Compound	System	Functional	d(Pt–C) at the TS (bond cleaved) [Å]	νi(TS), lower bound [1/cm]
clean Ru(0001)	reaction Pt(MeCp)Me3 → Pt(MeCp)Me2* + Me* (dissociative adsorption), 1.01 nm² supercell	r2SCAN+rVV10	2.51	68